Simulation summary

- zinc silicate (space group I4̄2d, #122), -2% biaxial strain parallel to (001): PBEsol calculated band gap 2.9 eV [experiment: unstrained Zn2SiO4 (willemite, R-3): band gap 5.4 eV]
- LuScTa₂O₈ (space group I4̄, #82): LAK calculated band gap 4.5 eV
- GdScAlN₃ (space group Imm2, #44): LDA heat of formation -1.7 eV atom⁻¹
- K2TaAsO6 (space group Fm-3m): PBE crystallographic density Dx 6.069 g/cm3, mean distance to the closest neighbouring atom 2.068 angstrom, cell length a 7.779 angstrom, mean first-shell distance ⟨R⟩ for the K site 2.751 angstrom
- InGa₂As₂Sb (space group Imm2, #44), +1% biaxial strain parallel to (001): r2SCAN ΔE vs. the undeformed cell 1.529 meV per atom, average of the two in-plane principal stresses (tension taken as positive) 0.912 GPa
- VSi (space group Cmmm, #65): PBE heat of formation -0.3 eV atom⁻¹
- Ge2Si3 (space group Cm): rSCAN calculated min. direct gap 1.060 eV
- MoReS2Se2 (space group P3m1): PBE+D3(BJ) cell length a 3.182 angstrom, unit-cell edge length c 12.43 angstrom, crystallographic density Dx 7.683 g/cm3, mean distance to the closest neighbouring atom 2.437 angstrom
- ordered Hf₀.₅Ti₀.₅VO₄ (space group Pm, #6), at 8 GPa: r2SCAN net magnetic moment μ 0.2 μB per atom
- Sc₃YGaN₅ (space group Cm, #8): mBJ calculated min. direct gap 2.149 eV
- manganese orthotellurate (space group R3̄, #148), under biaxial strain of -2.25% in the (112̄0) plane, other dimensions fixed: LDA+U (remark: not the ground state) net magnetic moment μ 1.5 μB per atom
- AuCu₉In₂ (space group Cmmm, #65), at 6 GPa: PBE electronic density of states near the Fermi level (within about 0.4 eV) 0.312 states/eV per atom